TlAlO2 [R32] by r²SCAN → magnetization M 0.00 Bohr magnetons per atom
Al2ZnAs2Te [Pmn21, #31] by HSE → computed smallest direct gap 2.00 eV
Pt2Te (platinum telluride) [P-3m1, #164], (0001)-oriented surface by r2SCAN+D4 → γ_surf 0.24 J/m²
WMoSe3S [P-6m2] by HSE → heat of formation -0.75 eV atom⁻¹
La2ScGaO6 (lanthanum scandium gallium oxide) [P21/c, #14], (100)-oriented surface by r²SCAN → γ_surf 1.31 J/m²
Y2PdAu [Fm-3m] by r²SCAN → mean atomic volume 22.2 Å³/atom
AgBe2AlTe4 [I-42m] by r2SCAN+rVV10 → mass density 5.26 g/cm3, E_compound − E_competing phases 42 meV/atom, E_coh per atom 3.48 eV atom⁻¹
Al2Mn2Ni5Cs2O14 [P-1, #2] by r2SCAN+U+rVV10 → mass density 4.86 g/cm3, E_compound − E_competing phases 79 meV/atom
LiCuTe (lithium copper telluride) [F-43m, #216] by DD-r2SCANH with spin-orbit coupling → computed electronic band gap 1.83 eV
Mg3RuW4O16 (magnesium ruthenium tungsten oxide) [P-1, #2] by r2SCAN+U → elastic shear modulus 73 GPa, Young's modulus of elasticity 191 GPa
ZrTaC (zirconium tantalum carbide) [C2/m, #12] by r²SCAN → heat of formation -0.66 eV atom⁻¹
Ca-Ga compound Ca5Ga2 [C2/c, #15], point defect N_i by r²SCAN (remark: in a cell of 14 atoms) → binding energy of an extra nitrogen atom to the host lattice 2.11 eV, effective volume of one added nitrogen atom -14.2 Å^3
GdAgGe28Te6Se24 [Pm] by r²SCAN → heat of formation -0.20 eV atom⁻¹
Rb16B8O21 [P1], (001) surface by r²SCAN (remark: perhaps lowered by a distortion) → γ_surf 0.47 J/m²
(10-11) AlSc2C MAX phase surface by GGA-PBEsol → γ_surf 1.25 J/m²
TiCuZn2 [P4/mmm] by r²SCAN → maximum on-site magnetic moment 1.19 Bohr magnetons, magnetization 0.00 T, abs(P(EF)) 0.00 %, energy by which FM order is favored over the best competing order -132 meV per magnetic atom
CaB2 (calcium boride) [P6/mmm, #191], face: (0 0 1) by r2SCAN+rVV10 (remark: with most of the surface rearranged) → {0001} Wulff area fraction 0.0 %
Zn2La6O6Te2Se3 [I-4m2, #119], point defect As_Se by the study of a defect in DD-RSH-CAM (on r2SCAN's structures) → DD-RSH-CAM acceptor transition level of the defect relative to the valence band maximum 0.06 eV, distance of the deepest charge transition level from the closer band edge, calculated with DD-RSH-CAM 0.06 eV
ScTiO3 (scandium titanium oxide) [R-3, #148] by r2SCAN+U (on a learned potential's structures, which DFT didn't relax again where its forces were small, with any size correction from that potential's own relaxations) (remark: here with no correction for the supercell's size) → migration energy for vacancy-mediated O diffusion along the most favorable pathway 0.94 eV
(111) Si33C31 surface [P-43m, #215] by r²SCAN (remark: may be polar) → γ_surf 3.56 J/m²
La2Tl [Pnma], (010) surface by r²SCAN (remark: on (010), next to La) → activation barrier Ea for dissociative adsorption of CH4(g) calculated with the r2SCAN functional 0.59 eV, dissociation barrier of adsorbed CH4 (r2SCAN) 0.79 eV, r2SCAN transition-state energy for CH4 dissociation 0.59 eV, DFT-r2SCAN energy of side-by-side CH4 dissociation products -0.72 eV
Sc2TiO5 (scandium titanium oxide) [C2/c, #15], (10-1)-oriented surface by band alignment (HSE06, as a correction to r2SCAN) (remark: about 0.9 eV less on a face of like energy) → barrier height for electron injection from GaAs (HSE06) 1.10 eV, HSE06 barrier min(Φe, Φh) for injection from GaAs at the most stable surface 1.10 eV
GaO2H2F [P-1, #2] by vdW-DF3-opt2 → magnetization M 0.00 Bohr magnetons per atom
MgK2GeTe4 [I-42m, #121] by r2SCAN+rVV10 → magnetization M 0.00 Bohr magnetons per atom
Sr6PbGeO2 [Fm-3m] by r²SCAN → mean atomic volume 26.6 Å³/atom
WMo2C3 (tungsten molybdenum carbide) [P-6m2, #187] by r²SCAN → magnetization M 0.00 Bohr magnetons per atom
FeGaCrO4 (iron gallium chromium oxide) [Imma, #74] by r2SCAN+U → mean atomic volume 10.6 Å³/atom
Zn15PdHf16O48 (zinc palladium hafnium oxide) [P1, #1] by HSE → computed electronic band gap 2.83 eV
BaZnSi (barium zinc silicide) [P-6m2, #187] by r²SCAN → magnetization M 0.00 Bohr magnetons per atom
(0001) GeSb2Br2 surface [P-3m1, #164] by r2SCAN+rVV10 → γ_surf 0.12 J/m²
ScZrGe2 [I41md] by r2SCAN+rVV10 → bulk modulus B0 115 GPa
In2N [P-3m1] by r2SCAN+rVV10 → mass density 6.87 g/cm3, E_coh per atom 3.27 eV atom⁻¹, Fermi-level density of states 0.225 per eV per atom